SrNi2Ga2 [Cmme], Pd replacing Ni (5-fold site), substitution level 1/12 | vdW-DF3-opt2 | DOS within ~0.4 eV of EF 0.595 states/eV per atom
ScHfCo2 [P4/mmm] | r2SCAN+rVV10 | DOS within ~0.4 eV of EF 0.370 states/eV per atom | spin polarization near EF 55.28 % | largest atomic spin magnetic moment 1.196 Bohr magnetons
rock-salt ZrN, Ta replacing Zr, substitution level 1/27 | DFT-PBEsol | DOS within ~0.4 eV of EF 0.320 states/eV per atom
C49 TiSi2 [Cmcm] | revTPSS | DOS within ~0.4 eV of EF 0.286 states/eV per atom
InBP2 [R3m] | MS-PBEl | DOS within ~0.4 eV of EF 0.058 states/eV per atom
Ti2TaRh3 [P4/mmm] | DFT-PBEsol | DOS within ~0.4 eV of EF 0.973 states/eV per atom
face-centered cubic Au, substitutional Ag, 3.7% Ag-doped | DFT-HSE06 | DOS within ~0.4 eV of EF 0.246 states/eV per atom
Zr2NiSi3 [Fmmm] | DFT (LDA) | DOS within ~0.4 eV of EF 0.286 states/eV per atom